Calculated properties

Calculations on the (010) surface of orthorhombic Hf2ZrRhAu2Al3 [Amm2] (17.4-Å-thick slab) with vdW-DF3-opt1 yield an electron work function of 3.94 eV.